Computed values

ωB97M-V//ωB97X-D3(BJ) predicts that the gas-phase ligand exchange Ti(N(CH3)2)4 + Al(CH3)3 → Ti(N(CH3)2)3(CH3) + Al(N(CH3)2)(CH3)2 has an Eckart-barrier tunneling enhancement factor at the highest saddle point at 100 °C of 1, an Eckart-barrier tunneling enhancement factor at the highest saddle point at 200 °C of 1, an Eckart-barrier tunneling enhancement factor at the highest saddle point at 300 °C of 1 and an Eckart-barrier tunneling enhancement factor at the highest saddle point at 400 °C of 1. PBE0-D3(BJ)//ωB97X-D3(BJ) gives SiHF2⁻ formation by electron attachment to gas-phase SiHF2Br with loss of a neutral bromine atom (remark: not checked against measurements) a 0 K thermochemical threshold energy of 2.53 eV. r2SCAN+rVV10 gives planar-constrained hexagonal h-ZnO with 41.7% of the cations replaced by Be (0 GPa, Zn28Be20O48 quasirandom supercell, single configuration) an effective coordination of Zn atoms of 3.7, an average bond length l_av of Zn of 1.945 angstrom, an effective coordination of Be atoms of 3.1, an average bond length l_av of Be of 1.618 angstrom, an effective coordination of O atoms of 2.6 and an average bond length l_av of O of 1.719 angstrom. RPBE//rev-vdW-DF2 gives dissociation of adsorbed Ni(CH2CHCH2) into adsorbed Ni(CH2CCH2) and an adsorbed H atom on Ni-terminated δ-Ni2Si(100) (axes b < a < c) (remark: this method puts whole depositions too far uphill) a reaction energy with each species adsorbed separately of 0.71 eV.